Calculated properties

Formula, System, Functional, Remark, Quadrupole coupling C_Q of ¹⁷O [MHz]
low-density non-crystalline InGaZnO4 (mass density 5.24 g/cm³), "O atom (bonded to 1 In, 1 Ga and 1 Zn; 3.11 Å from the defect) at an O vacancy (charge 0; the missing O was bonded to 2 Ga and 2 Zn; nearest metals Ga at 1.5 Å, Ga at 1.6 Å, Zn at 2.5 Å, Zn at 3.3 Å and Zn at 3.6 Å)", LAK on r2SCAN geometries, such values missed their lab check; a learned potential made the glass, -5.27